Computed values

crystal	symmetry	theory	EFG tensor eigenvalue V_zz for Fe [×10²¹ V/m²]	iron electric field gradient (EFG) asymmetry parameter	EFG tensor eigenvalue V_zz for C [×10²¹ V/m²]	carbon electric field gradient (EFG) asymmetry parameter
C2FeTa4	Cmcm	DFT (r2SCAN)	-3.65	0.85	-0.40	0.29